Simulation summary

Task: estimate the PBEsol result for the cadmium mercury zinc sulfide CdHg₄Zn₃S₈ in P3m1.
Answer: elastic constant C44 17.27 GPa, Poisson's ratio (Hill average) 0.360, longitudinal speed of sound in a polycrystal 3.830 km/s, transverse speed of sound in a polycrystal 1.790 km/s and elastic Debye temperature 211.4 K

Q: What does HSE06 give for half-Heusler ZrNiGe in F-43m?
A: The elastic constant C44 is 92.39 GPa, the Poisson's ratio (Hill average) is 0.252, the longitudinal speed of sound in a polycrystal is 6.077 km/s, the transverse speed of sound in a polycrystal is 3.501 km/s and the elastic Debye temperature is 453.5 K.

Q: What does PET-OMat-S (machine-learned potential) give for FeGeN₂ in P6₃/mmc?
A: The elastic constant C44 is 134.1 GPa, the Poisson's ratio (Hill average) is 0.222, the longitudinal speed of sound in a polycrystal is 6.966 km/s, the transverse speed of sound in a polycrystal is 4.164 km/s and the elastic Debye temperature is 629.0 K.

Task: estimate the PET-OMat-S (machine-learned potential) result for the lithium rhodium telluride LiRhTe₂ in P3̄m1.
Answer: elastic constant C44 26.03 GPa, Poisson's ratio (Hill average) 0.275, longitudinal speed of sound in a polycrystal 3.562 km/s, transverse speed of sound in a polycrystal 1.985 km/s and elastic Debye temperature 234.8 K

Task: estimate the SevenNet-0 (machine-learned potential) result for Ga7AlN5As3 in P3m1.
Answer: elastic constant C44 27.17 GPa, Poisson's ratio (Hill average) 0.354, Vickers hardness (empirical estimate) 3.296 GPa, longitudinal speed of sound in a polycrystal 4.265 km/s, transverse speed of sound in a polycrystal 2.025 km/s and elastic Debye temperature 270.4 K

Q: What does MACE-MPA-0 (machine-learned potential) give for Ca3BeN2O in P4/mmm?
A: The elastic constant C44 is 37.97 GPa, the Poisson's ratio (Hill average) is 0.261, the longitudinal speed of sound in a polycrystal is 7.699 km/s, the transverse speed of sound in a polycrystal is 4.376 km/s and the elastic Debye temperature is 593.1 K.

Task: estimate the PBEsol result for MgHg₅S₂Te₄ in P3m1.
Answer: elastic constant C44 10.80 GPa, Poisson's ratio (Hill average) 0.365, longitudinal speed of sound in a polycrystal 2.931 km/s, transverse speed of sound in a polycrystal 1.351 km/s and elastic Debye temperature 144.1 K

Q: What does PBEsol give for the strontium gold phosphide Sr₂AuP in Fm3̄m?
A: The elastic constant C44 is 24.13 GPa, the Poisson's ratio (Hill average) is 0.250, the longitudinal speed of sound in a polycrystal is 3.741 km/s, the transverse speed of sound in a polycrystal is 2.160 km/s and the elastic Debye temperature is 242.5 K.